Relaxed structures from a DFT study of the aqueous equilibrium [As(C2H4NO2)(OH)2] + H2O ⇌ [As(C2H4NO2)(OH)3]⁻ + H⁺; ligand, in any protonation state: glycinate

They can include metastable forms and fragments. Learned potentials proposed many of the starting structures.

A dissolved species (1 As, 2 C, 7 H, 1 N and 5 O atoms, charge -1, singlet), relaxed in B3LYP-D4 in a continuum of water:
16
pbc="F F F"
As -0.928 -0.819 -1.177
N 1.21 0.074 0.089
C 1.227 -0.135 1.534
C 0.258 0.768 2.306
O -0.524 1.525 1.657
O 0.308 0.699 3.561
H 1.929 -0.499 -0.354
H 1.424 1.046 -0.142
H 0.937 -1.178 1.748
H 2.226 0.009 1.983
O -2.431 -1.055 -2.262
O -1.655 0.735 -0.625
O 0.099 -0.191 -2.572
H -2.422 -1.965 -2.6
H -1.17 1.045 0.192
H -0.486 -0.058 -3.338

A dissolved species (1 As, 2 C, 5 H, 1 N and 4 O atoms, charge -1, singlet), relaxed in B3LYP-D4 in a continuum of water:
13
pbc="F F F"
As 1.105 -0.844 1.726
N 0.335 -1.046 -0.287
C 0.258 0.181 -1.099
C -0.87 1.137 -0.692
O -1.644 0.805 0.251
O -0.948 2.198 -1.36
H -0.585 -1.494 -0.214
H 0.954 -1.722 -0.744
H 1.215 0.717 -1.019
H 0.114 -0.084 -2.159
O -0.599 -0.554 2.35
O 1.743 0.704 1.566
H -1.078 0.003 1.681

A dissolved species (1 As, 2 C, 5 H, 1 N and 4 O atoms, charge -1, singlet), relaxed in B3LYP-D4 in a continuum of water:
13
pbc="F F F"
As -1.762 -0.515 -0.456
N 0.124 0.517 -0.512
C 1.133 0.069 0.461
C 0.702 0.305 1.915
O -0.388 0.899 2.121
O 1.498 -0.118 2.796
H 0.473 0.402 -1.47
H -0.083 1.514 -0.385
H 1.314 -1.004 0.309
H 2.085 0.595 0.287
O -1.71 -0.68 -2.309
O -1.173 -2.032 -0.049
H -2.215 0.049 -2.708

A dissolved species (1 As, 2 C, 5 H, 1 N and 4 O atoms, charge -1, singlet), relaxed in B3LYP-D4 in a continuum of water:
13
pbc="F F F"
As -1.86 -0.294 -0.394
N 0.09 0.609 -0.543
C 1.092 0.122 0.418
C 0.681 0.363 1.877
O -0.419 0.937 2.094
O 1.494 -0.041 2.75
H 0.409 0.449 -1.505
H -0.051 1.619 -0.44
H 1.232 -0.957 0.262
H 2.061 0.614 0.237
O -1.952 -0.414 -2.244
O -1.355 -1.836 0.043
H -1.421 -1.169 -2.554
